Calculated properties

At the DD-PBE0 level, V_O defect in amorphous InGaZnO4 generated with a cooling rate of 3 K/ps (E_F at CBM, ½O2 as reference state, 168-atom structure no. 6) (remark: a learned potential made the glass; not checked against measurements) shows a lowest defect formation energy over all sites, charge state +2 of 2.96 eV and a lowest defect formation energy over all sites, charge state 0 of 2.75 eV.
At the HSE06-D3(BJ)//r2SCAN+rVV10 level, the reaction Hf* + 4 F* + Hhfac(g) → Hf vacancy + HfF3(hfac)(g) + HF(g) at a top Hf atom (originally bonded to already come out onto the surface, 6.3 Å from its site, and has 6 F) on surface-fluorinated monoclinic HfO2(-111) (F coverage: 18.3 atoms/nm²) (reconstructed surface, 1.31 nm² cell) (remark: r2SCAN+rVV10 missed its lab check on which materials etch; the surface has many rebuilt forms, and lower ones may exist; the surface is metastable, as it has a lower form) shows an energy change of the overall reaction per etched atom of 2.53 eV.
At the r2SCAN ΔSCF on r2SCAN+rVV10 geometries level, a C atom (in C10H10Hf; bonded to H and 2 C, and to 2 W of the surface; one of 2 alike) of reacted HfCp2Me2 (split into C10H10Hf (on W) and 2 × CH3 (on W)) on bare W(110) (coverage 0.88 per nm²) (remark: not checked against measurements; other products may be lower) shows a core-level C 1s binding-energy shift (relative to C bonded to H, 2 C and Hf in gaseous HfCp2Me2, after adding the adsorbate-free surface's work function) of -0.64 eV, an initial-state part of the C 1s shift (relative to C bonded to H, 2 C and Hf in gaseous HfCp2Me2, after adding the adsorbate-free surface's work function) of 2.06 eV and a final-state (screening) part of the C 1s shift (relative to C bonded to H, 2 C and Hf in gaseous HfCp2Me2, after adding the adsorbate-free surface's work function) of -2.70 eV.
At the r2SCAN+rVV10 level, the reaction imidazole → C3H3N2* + H* (by C-H scission, with the H going to the surface's N) on clean (100) surface of TiN (1.16 nm² supercell) (remark: not checked against measurements; its electronic state is in doubt) shows a ΔE_rxn (separated reactants → adsorbed products) of -0.42 eV.
According to optB88-vdW//rev-vdW-DF2, CH3NC(CH3)NCH2 on Ru(10-15) (remark: the same calculation in rev-vdW-DF2 missed its lab check on binding energies) has a harmonic Gibbs free energy of adsorption at 10 Pa and 200 °C of -2.26 eV, a harmonic Gibbs free energy of adsorption at 10 Pa and 300 °C of -1.96 eV and a harmonic Gibbs free energy of adsorption at 10 Pa and 400 °C of -1.67 eV.
According to DFT (PBEsol), a single Cu adatom on the Mo_0.75Ta_0.25 top layer of Mo(110) (remark: the same calculation in r2SCAN+rVV10 missed its lab check on metal adatoms; the added element's arrangement is assumed) has an atomic adsorption energy with respect to the isolated atom (negative means binding) of -3.828 eV.
At the transition-state theory on rev-vdW-DF2//r2SCAN+rVV10 level, the etch step (*Si)(*SiH)2SiH + HCl(g) → (*Si)(*SiH)2SiCl + H2(g) (HCl replacing H) on Si(110), with one H on each top Si atom (1.25 nm² cell) (remark: r2SCAN+rVV10 missed its lab check on barriers) shows a log10 of the rate of passage through the TS in s⁻¹ per free site from the gas-phase reactant at 1 Torr and 25 °C of -15.7, a log10 of the rate of passage through the TS in s⁻¹ per free site from the gas-phase reactant at 1 Torr and 250 °C of -7.4, a log10 of the rate of passage through the TS in s⁻¹ per free site from the gas-phase reactant at 1 Torr and 600 °C of -2.9 and a log₁₀ of the surface reaction rate constant k (s⁻¹) from the adsorbed state at 25 °C of -8.9.
At the ωB97M-V/SMD//B3LYP-D4 level, the splitting of the Ge-Ge bond by aqueous F⁻ in the Ge(GeH3)2(OH)-GeH3 cluster representing germanium (microsolvated by 3 additional H2O, c(etchant) = 1 mol/L, direct path without an adduct) (remark: this method missed its lab check; the change with temperature is unreliable; ωB97M-V's barriers for Ge and SiGe are far above those from measured etch rates) shows a maximum Gibbs energy rise from the reactants or any minimum to a later transition state at 80 °C of 140.3 kJ/mol and a log10 of the reaction rate per bond in 1/s from the Eyring equation at 80 °C with 1 M etchant of -7.9.
According to rev-vdW-DF2, CH2CHCHCH2 overlayer on Ir(111) (surface cell area 1.03 nm²) (remark: a forced packing, past saturation) has an adsorption energy per adsorbate averaged over the adlayer, 4.8 per square nanometre, negative if bound of -0.76 eV.
According to ωB97X-D3(BJ), the pre-reactive complex for gas-phase ligand exchange between RhCl(CO)2 and Si2H6 to form RhH(CO)2 and SiH3SiH2Cl (spin-zero state) has a relative entropy at 298 K and 1 bar (vs. separated reactants) of -161.7 J/(mol K), a bond length d_Rh–Si of the additional bond between the two reacting species of 2.32 Å, a Mayer bond index of the additional Rh–Si bond joining the two reactants of 0.86 and a net charge of the first reactant fragment from Hirshfeld population analysis of 0.06 e.
According to transition-state theory on ωB97M-V//r2SCAN+rVV10, the reaction O-AlMe(OiPr)* + H → O-AlMe(OCMe2)* + H2 (hydrogen abstraction by a radical; following O-H* + AlMe2(OiPr) → O-AlMe(OiPr)* + CH4; the grafted Al is bonded to one O and one OH of the surface) on hydroxylated α-cristobalite SiO2(101) with 4.9 single silanols per nm² (1.63 nm² surface cell) (remark: not checked against measurements) has a log rate (base 10, s⁻¹ per free site) with the gas at 1 Torr as the initial state, at 100 °C of 3.4, a log rate (base 10, s⁻¹ per free site) with the gas at 1 Torr as the initial state, at 200 °C of 3.8, a log rate (base 10, s⁻¹ per free site) with the gas at 1 Torr as the initial state, at 300 °C of 4.1 and a log rate (base 10, s⁻¹ per free site) with the gas at 1 Torr as the initial state, at 400 °C of 4.3.
According to r2SCAN + a wind-force scattering model, the jump of one matrix silicon atom into an adjacent vacant silicon site in ZrSi2 (space group Cmcm, #63) (3.47 Å hop, Δr = (0, 0.2, -0.5) in fractional coordinates, Si 4c site (NN Si, 2.39 Å) → Si 4c site (NN Si, 2.60 Å)) (remark: this method missed its lab check; the scattering model may not suit this case; its sign is often wrong in transition metals) has a wind effective valence times resistivity, K, with the current parallel to the atomic jump (negative sign for a wind force along the electron flow) of -28 uOhm cm, a wind-force coefficient for electromigration, K = ρZ*_wind, with j ∥ b (negative = force in the direction of electron flow) of -4 uOhm cm and a K (= ρ·Z_wind, j ∥ c, negative along the electron flow) of -92 uOhm cm.